DFT results

r2SCAN meta-GGA gives monoclinic Pt2GeSi in #11 a formation energy per atom of -0.6 eV atom⁻¹.
r²SCAN+rVV10 predicts that rhombohedral Be17W2 in #166 has a formation energy per atom of -0.1 eV atom⁻¹.
G0W0 from r²SCAN predicts that rhombohedral CuRb5Sb2 in #166 has a calculated QP gap at the G0W0 level of 1.71 eV.
HSE06 hybrid DFT gives tetragonal Hf2Al3La2NaO12 in #142 a cell volume per atom of 13 Å^3/atom.
the study of doping limits (r²SCAN+rVV10, against HSE06's band edges) gives tetragonal AlInSb2 in #122 an E_pin(p-type) − E_VBM of -0.58 eV and an n-type Fermi-level limit below E_C of -0.10 eV.
r2SCAN meta-GGA predicts that triclinic RuBi6O12 in #2 has a cell volume per atom of 15 Å^3/atom.
r2SCAN meta-GGA predicts that tetragonal Fe2NiCuSr8Ge4O24 in #99 (remark: the magnetic order is undecided) has a largest atomic magnetic moment of 2.72 μB, a saturation magnetic polarisation J_s of 0.00 T, a modulus of the electron spin polarization P(E_F) of 0.00 % and a lowest energy among non-FM spin configurations, referenced to FM of -1 meV per magnetic atom.
r2SCAN meta-GGA predicts that rhombohedral MgIn6TiB8O24 in #148 has a density of 5.02 g/cm3, an E_hull (compound itself excluded from the hull) of 22 meV per atom and a cohesive energy of the solid of 5.89 eV atom⁻¹.
HSE06 hybrid DFT gives triclinic Ti16Ge8O47Se in #1 a calculated E_g^dir of 4.29 eV, a calculated E_g (with SOC) of 4.28 eV, a density of 2.55 g/cm3 and an E_hull (compound itself excluded from the hull) of 56 meV per atom.
r²SCANh gives monoclinic CrGa16Ca7Se16S16 in #3 (remark: the magnetic order is undecided) a net spin moment of 0.1 μB per atom.
HSE06 hybrid DFT gives monoclinic FeMg3GeO6 in #5 a formation energy per atom of -2.2 eV atom⁻¹.
r2SCAN meta-GGA predicts that the (100) facet of cubic CoHf2 in #227 (non-spin-polarized) has a work function φ of 3.6 eV.